P-type conduction in In2O5Ti (#62) was studied in HSE06 + spin-orbit coupling (remark: The holes are so heavy that they may hop rather than move in bands, which the calculation assumes), where its Seebeck coefficient at 900 K (doping 1e+18 per cm³) equals 897 μV/K, its Seebeck coefficient at 900 K (doping 1e+19 per cm³) equals 699 μV/K, its Seebeck coefficient at 900 K (doping 1e+20 per cm³) equals 501 μV/K and its Seebeck coefficient at 900 K (doping 1e+21 per cm³) equals 304 μV/K.